Calculated properties

When the rubidium tantalum fluoride RbTaF3 (#221) is calculated with r²SCAN+D3(BJ) (remark: doubtful: the cells may be in different spin or electronic states, so their differences needn't come from the stated change), the heat of formation is -2.02 eV per atom.